{"compound": "a-Ga2O3:O_i", "system": "peroxide dumbbell when relaxed at charge 0, O–Ga bonds of 1.97/2.01 Å at one end and 1.88/2.12 Å at the other, ε_F at CBM, vs. ½O2", "method": "HISS", "remark": "a learned potential made the glass; not checked against measurements, and a related check on crystals missed; one site in one model", "E_f (q = 0) [eV]": 1.14, "E_f (q = -2) [eV]": -3.53}
{"compound": "AlH adsorbed on the Ru(0001) surface", "method": "RPBE//rev-vdW-DF2", "remark": "the same calculation in rev-vdW-DF2 missed its lab check", "formation energy from bulk Al and gaseous H2 [eV]": -0.81}
{"compound": "AlH3Br surface species on an Al3Ti(110) slab with aluminum termination", "method": "rev-vdW-DF2", "remark": "this method missed its lab check; some starts fell apart, so it may be short-lived", "formation energy relative to Al(s), HBr(g) and H2(g) [eV]": -2.18}
{"compound": "Al(N(CH3)2)(C2H5) adsorbed on Al-terminated Al3Ta(110)", "method": "RPBE//rev-vdW-DF2", "remark": "the same calculation in rev-vdW-DF2 missed its lab check", "energy of formation from Al(s), CH4(g), NH3(g) and H2(g) [eV]": 3.07}
{"compound": "fluorine substituting for oxygen in amorphous gallium zinc oxide with Ga:Zn = 1:5", "system": "E_F at CBM, vs. ½F2 and ½O2, original O-site coordination: 1 Ga (1.82 Å) + 3 Zn (1.96, 2.02, 2.38 Å)", "method": "DD-PBE0", "remark": "a learned potential made the glass; not checked against measurements; one site in one model", "E_f (q = +1) [eV]": -0.01, "E_f (q = -1) [eV]": -0.36}
{"compound": "MoHCp adsorbed on Si-terminated hexagonal MoSi2(10-11)", "method": "optB88-vdW//rev-vdW-DF2", "remark": "the same calculation in rev-vdW-DF2 missed its lab check", "formation energy relative to Mo(s), CH4(g) and H2(g) [eV]": 3.86}
{"compound": "AlH(CH3) adsorbed on Al/Rh-terminated RhAl(110)", "method": "rev-vdW-DF2", "remark": "this method missed its lab check; a bond is so stretched that an adsorbate may be little more than its pieces", "formation energy from bulk Al and gaseous CH4 [eV]": -1.36}
{"compound": "Mo(HBr)(NH2)Br2* on the Mo/N-terminated β-Mo2N(001) surface", "method": "RPBE//rev-vdW-DF2", "remark": "the same calculation in rev-vdW-DF2 missed its lab check; some starts fell apart, so it may be short-lived", "energy of formation from Mo(s), HBr(g), NH3(g) and H2(g) [eV]": -2.39}
{"compound": "Mo(cyclo[C(CHCH3)CHCHCHCHCH])(PhEt) adsorbed on Mo(110) precovered with 9.1 O per nm²", "system": "1.75 nm² cell, PhEt: ethylbenzene", "method": "r2SCAN+rVV10//rev-vdW-DF2", "remark": "the same calculation in rev-vdW-DF2 missed its lab check on clean surfaces", "formation energy relative to Mo(s), CH4(g) and H2(g) [eV]": 15.15}
{"compound": "an O vacancy near the interface of SiO2 on GaN(1-100)", "system": "2.2 Å into the amorphous SiO2 from interface 2, at a site bonded to 2 Si, Fermi level at the VBM of GaN, against O2 molecules", "method": "HISS", "remark": "one site in one model; not checked against measurements", "E_f (q = +2) [eV]": 2.67, "E_f (q = +1) [eV]": 3.97, "E_f (q = 0) [eV]": 5.31}
{"compound": "atomic H adsorbed on Si-terminated Mo5Si3(110)", "method": "RPBE//rev-vdW-DF2", "remark": "the same calculation in rev-vdW-DF2 missed its lab check", "energy of formation from H2(g) [eV]": -0.42}
{"compound": "AlI4/γ-TiAl(110) (Al-terminated)", "method": "RPBE//rev-vdW-DF2", "remark": "the same calculation in rev-vdW-DF2 missed its lab check", "formation energy relative to Al(s), HI(g) and H2(g) [eV]": -4.08}
{"compound": "W(CH3C(CH2)(CH3)N)((CH3)3CN) adsorbed on W(110)", "method": "RPBE//rev-vdW-DF2", "remark": "the same calculation in rev-vdW-DF2 missed its lab check; a ligand is bound by another atom than usual", "energy of formation from W(s), CH4(g), NH3(g) and H2(g) [eV]": 7.19}
{"compound": "N on O's site in amorphous In-Ga oxide (In:Ga = 2:1)", "system": "at an O site originally bonded to Ga at 1.86 Å, Ga at 1.94 Å, In at 2.26 Å, Fermi level at the conduction band minimum, against ½N2 and ½O2", "method": "DD-PBE0", "remark": "a learned potential made the glass; not checked against measurements, and a related check on crystals missed; a single hole may be bound too weakly; one site in one model", "E_f (q = 0) [eV]": 4.78}
{"compound": "CH3CH2C adsorbate on the Si termination of TiSi(210) (axis convention b < c < a)", "method": "optB88-vdW//rev-vdW-DF2", "remark": "the same calculation in rev-vdW-DF2 missed its lab check", "formation energy w.r.t. CH4(g) + H2(g) [eV]": 2.18}
{"compound": "atomic O adsorbed on Rh(211) precovered with 7.5 O per nm²", "system": "1.07 nm² cell", "method": "rev-vdW-DF2", "remark": "this method missed its lab check on clean surfaces", "formation energy w.r.t. H2O(g) + H2(g) [eV]": 1.12, "E_ads − E_ads(clean surface), positive if weaker [eV]": 1.02}